Ge2SbAsTe5 (P3m1) was studied in rev-vdW-DF2, where its calculated electronic band gap equals 0.16 eV.

alpha-zirconium nitride bromide ((001) biaxial strain, ε = +0.8%) was studied in r2SCAN+D3(BJ), where its calculated smallest direct gap equals 2.140 eV.

AlPdMg2 (F-43m) was studied in revPBE, where its E_form equals -0.39 eV atom⁻¹.

BiLaNa (I4/mmm) was studied in LAK, where its N(E) within ~0.2 eV of EF equals 0.475 states/eV per atom.